Calculated properties

Within r2SCAN, K2Ta4O11 (space group R-3c) is found to have a ρ of 7.71 g/cm³ and a cohesive energy of the solid of 6.83 eV/atom.

YCuSn intermetallic (space group P6<sub>3</sub>mc) was studied in r2SCAN, where its ρ equals 6.98 g/cm³, its cohesive energy of the solid equals 4.43 eV/atom and its DOS at the Fermi level equals 0.12 per eV per atom.

LiSr<sub>2</sub>NH<sub>2</sub> (space group Pnma) was studied in r²SCAN+rVV10, where its ρ equals 3.33 g/cm³, its energy above the convex hull of competing phases equals 49 meV/atom and its cohesive energy of the solid equals 3.15 eV/atom.

Within r²SCAN+D4, Ti<sub>2</sub>N<sub>2</sub>IBr (space group P2<sub>1</sub>/m) is found to have a ρ of 4.58 g/cm³ and an energy above the convex hull of competing phases of 5 meV/atom.

Within vdW-DF3-opt2, HfNbTe (hafnium niobium telluride) (space group P4/nmm) (spin polarization neglected) is found to have a ρ of 9.71 g/cm³ and a DOS at the Fermi level of 0.783 per eV per atom.

Within r2SCAN, MgBe<sub>2</sub>As<sub>2</sub> (magnesium beryllium arsenide) (space group P-3m1) is found to have a ρ of 4.02 g/cm³, an energy above the convex hull of competing phases of -64 meV/atom and a cohesive energy of the solid of 3.45 eV/atom.

Within r2SCAN, Li<sub>2</sub>MgSb (lithium magnesium antimonide) (space group F-43m) is found to have a ρ of 3.23 g/cm³, an energy above the convex hull of competing phases of 282 meV/atom, a cohesive energy of the solid of 2.20 eV/atom and a DOS at the Fermi level of 0.31 per eV per atom.

Within r2SCAN, AlVO4 (space group I-4) is found to have a ρ of 1.93 g/cm³, an energy above the convex hull of competing phases of 39 meV/atom and a cohesive energy of the solid of 6.09 eV/atom.

YMgHgIn intermetallic (space group F-43m) was studied in PBEsol, where its ρ equals 7.75 g/cm³ and its DOS at the Fermi level equals 0.30 per eV per atom.

Li4AuN (space group Pmma) was studied in r2SCAN, where its ρ equals 4.73 g/cm³, its energy above the convex hull of competing phases equals 73 meV/atom, its cohesive energy of the solid equals 2.82 eV/atom and its DOS at the Fermi level equals 0.02 per eV per atom.

TlSr(CO<sub>3</sub>)F (space group P-6m2) was studied in r2SCAN, where its ρ equals 5.34 g/cm³, its energy above the convex hull of competing phases equals 32 meV/atom and its cohesive energy of the solid equals 5.27 eV/atom.

CaHf4As5 (space group I4/m) was studied in r2SCAN, where its ρ equals 9.13 g/cm³, its energy above the convex hull of competing phases equals 64 meV/atom, its cohesive energy of the solid equals 5.36 eV/atom and its DOS at the Fermi level equals 0.32 per eV per atom.